CCSD(T)//ωB97X-D3(BJ) gives the gas-phase dissociative ionization e⁻ + ZrCp(OH)2 → ZrCp(OH) + OH⁺ + 2 e⁻ (remark: not checked against measurements) a thermochemical onset at 0 K of 18.43 eV.
TASK on r2SCAN+rVV10 geometries predicts that a wurtzite Al0.67Sc0.33N(0001) film sandwiched between two Pt(111) electrodes under short-circuit boundary conditions (8 cation planes thick, ordered alloy with zigzag chains of the rarer cation, fcc Pt strained to fit the film, abrupt single-domain model, with 1 N removed and 1 O added for each outermost cation at its top interface, polarized toward the top interface) (remark: the same calculation in HSE06 missed its lab check; a band edge is near the Fermi level in r2SCAN+rVV10, so carriers may spill into the film) has an electron barrier Φe at the interface with negative bound polarization charge of 2.03 eV, an electron barrier height for polarization directed toward the interface of 0.12 eV, a Φp (P pointing away from the interface) of 1.44 eV and an EF − EV at the interface that the polarisation points towards of 3.35 eV.
r²SCAN predicts that a struck Hf lattice atom in HfO2 (monoclinic (baddeleyite), β = 99° with a < b < c, 7-coordinated by O, N = 192, T = 0 K, recoil direction d = [-0.6 -0.44 1], 25° from the direction to a bonded neighbour, 0.9 Å miss distance from the O atom 2.0 Å ahead, one trajectory, recoil energy 17.2 eV) (remark: not checked against measurements) has a stored defect energy after relaxation of 2.85 eV.
HSE predicts that substitutional Sc on the Zr site paired with substitutional Ti on the Zr site in m-ZrO2 (charge 0, spin 1/2, about C1 symmetry, nucleus: O with 2 Zr at 2.18 to 2.26 Å and 1 Sc at 2.19 Å, with the most spin) (remark: a lower, rearranged state exists) has a ¹⁷O isotropic hyperfine coupling constant of -44.5 MHz, a uniaxial hyperfine constant b of the oxygen-17 nucleus (A∥ = a + 2b) of -121 MHz, a ¹⁷O quadrupole coupling constant of -14.3 MHz, a ηQ of 0.10, a Voronoi spin population of the atom of 0.821 electrons and a s-projected spin magnetization within the atom's PAW sphere of 0.011 electrons.
HSE06//r2SCAN+rVV10 gives the reaction HF(g) → HF(surface, split or whole) on rearranged OH-terminated amorphous SiO2 after adsorption of 5.5 HF/nm² (simulation cell with a 1.45 nm² cross-section parallel to the surface) (remark: not checked against measurements; a rebuilt layer, which a real surface needn't reach; one patch of a glass that a learned potential made) a mean reaction energy between 4.1 nm⁻² and this coverage of -0.50 eV.
HSE06-D3(BJ)//r2SCAN+rVV10 gives the etch step (*N)3SiF + CF4(g) → (*N)2SiF2 + *N(CF3) (CF4 breaking the Si-N back bond) on amorphous Si3N4 with F and NH surface densities of 4.3 and 4.3 nm⁻², respectively (at the Si atom initially bonded to one F (1.58 Å) and three N (1.73, 1.77, 1.80 Å), 1.73 Å bond cleaved, 1.16 nm² surface cell) (remark: not checked against measurements; its edge-sharing tetrahedra may be unusually reactive; one patch of a glass that a learned potential made; one site of one small amorphous model; the surface is metastable, as it has a lower form) an energy change on forming the product from the separated reactants of 0.90 eV.
HSE predicts that substitutional O on the C site paired with a Si-on-C antisite in 4H-SiC (4H polytype, charge +1, spin 1/2, on the hexagonal site of C and the quasi-cubic site of C, about Cs symmetry, nucleus: Si with 4 C at 1.88 to 1.89 Å, 2.94 Å from the atom with the most spin) (remark: this charge is never the stable one) has a Voronoi spin population of the atom of 0.026 electrons, a s-projected spin magnetization within the atom's PAW sphere of 0.003 electrons, a p contribution to the site's PAW-sphere spin magnetisation of 0.005 electrons and a Nd↑ − Nd↓ in the atom's PAW sphere of 0.006 electrons.
rev-vdW-DF2 predicts that the reaction AlH(N(CH3)2)* → Al(N(CH3)2)* + H* on Al/Ru-terminated RuAl(110) (remark: this method missed its lab check; the top lies below the separated reactants or products) has an Ea from the adsorbed reactant of 0.06 eV.